- beta-Si3N4 (0001) surface, 6.0 NH2/nm² + 6.0 NH/nm², reaction N-H* + SiH2(NHtBu)2 → N-SiH2(NHtBu)* + tBuNH2 (first ligand exchange), A = 1.50 nm² per surface cell: r2SCAN+rVV10 (remark: this method missed its lab check on barriers) activation energy from the adsorbed state 1.44 eV, E_TS − E(separated reactants) 0.75 eV, reverse reaction barrier relative to the adsorbed product state 1.74 eV, energetic span of the reaction path, desorption included (largest rise from any state to a later one) 1.44 eV
- OH/H-terminated Si0.5Ge0.5(100) (OH on Si and H on Ge in each dimer, alternating sides of the row), etch step (*Ge)2(*GeH)Si(OH) + HF(g) + H2O(g) → (*Ge)2(*GeH)SiF + H2O(g) + H2O(g) (HF replacing OH, with H2O as the proton's relay), site: Si, initial bonds: O 1.66 Å, Ge 2.39 Å, Ge 2.39 Å, Ge 2.46 Å, bond broken: 1.66 Å, cell area: 1.22 nm²: HSE06-D3(BJ)//r2SCAN+rVV10 with a CCSD(T) cluster correction (remark: r2SCAN+rVV10 missed its lab check on barriers; one random arrangement of the alloy; the saddle covers only part of the step) activation energy from the adsorbed state 0.72 eV, energy of the transition state with respect to the infinitely separated reactants -0.37 eV, activation energy of the reverse reaction starting from the adsorbed products 0.72 eV, overall reaction barrier, taken as the greatest climb from any state to a later one on the energy profile including desorption 0.75 eV
- unmodified (001) face of monoclinic-phase HfO2, etch step (*F)3(*O)2(*OH)HfF → the surface without it + HfF4(g) (HfF4 leaving; once the site has reacted with 4 HF), surface area of 1.06 nm² per cell: ωB97M-V//r2SCAN+rVV10 (remark: not checked against measurements; it's only for a move to another site; the saddle may be that of another motion; the surface is metastable, as it has a lower form) reaction barrier 1.93 eV, activation energy of the reverse reaction, measured from the adsorbed products 0.97 eV, effective barrier including desorption, defined as the largest rise from any state to a later state 3.83 eV
- amorphous SiO2 with 4.1 F per nm², etch step (*O)2SiF2 + CF2(g) → (*O)SiF2-CF2-*O (CF2 inserting into the Si-O back bond), at a site with one Si that starts bonded to F at 1.56, F at 1.58, O at 1.60 and O at 1.61 Å, whose 1.61 Å bond breaks, 1.45 nm² cell: RPBE//r2SCAN+rVV10 (remark: r2SCAN+rVV10 missed its lab check on barriers; one patch of a glass that a learned potential made; one site of one small amorphous model; the surface is metastable, as it has a lower form) activation energy from the adsorbed state 0.43 eV, energy of the transition state with respect to the infinitely separated reactants 0.84 eV, reverse activation energy 1.02 eV, overall forward barrier (maximum energy rise between any two states in reaction order) 0.84 eV
- clean Si(001)-2×1 with rebonded SB steps, reaction AsH3(g) → AsH2* + H* (dissociative adsorption) at the two atoms of the upper terrace's last dimer (bare Si and bare Si), 4.73 nm² cell: r2SCAN+rVV10 (remark: this method missed its lab check on barriers; the steps were kept buckled, though a level form with spins is lower in some methods) activation energy from the adsorbed state 0.53 eV, E_TS − E(separated reactants) -0.24 eV, reverse activation energy 2.13 eV
- bare Pt(111), etch step CHF3(g) → CHF2 (on 1 Pt) + F (on 1 Pt) (CHF3 breaking its C-F bond), 1.07 nm² cell: r2SCAN+rVV10 (remark: not checked against measurements; its electronic state is in doubt) activation energy from the adsorbed state 2.18 eV, E_TS − E_separated reactants 1.88 eV, reverse activation energy 1.75 eV, largest cumulative energy rise between any state and a later one on the reaction pathway 2.18 eV
- clean, fully strained Si0.75Ge0.25(001)-2×1, lattice-matched in plane to Si (strain −1.0%), reaction BH3(g) → BH2* + H* (dissociative adsorption) at the two atoms of one dimer (bare Ge and bare Ge), A = 2.36 nm² per surface cell: rev-vdW-DF2//r2SCAN+rVV10 (remark: r2SCAN+rVV10 missed its lab check on barriers; one random arrangement of the alloy) activation energy from the adsorbed state 0.17 eV, E_TS − E(separated reactants) -1.10 eV, reverse activation energy 0.10 eV
- AlN(0001), with NH2 on three in four of the top Al atoms and NH3 on the rest, carrying the product of Mo(CO)6 → Mo(CO)5* + CO, reaction Mo(CO)5* + H2 → Mo(CO)4(H2)* + CO, A = 1.00 nm² per cell: HSE06-D3(BJ)//r2SCAN+rVV10 (remark: not checked against measurements; a lower path may exist; the ligand could probably leave far faster unaided; the polar slab has an unscreened field; the saddle may be that of another motion) activation barrier from the adsorbed state 1.33 eV, energy of the transition state with respect to the separated reactants 1.24 eV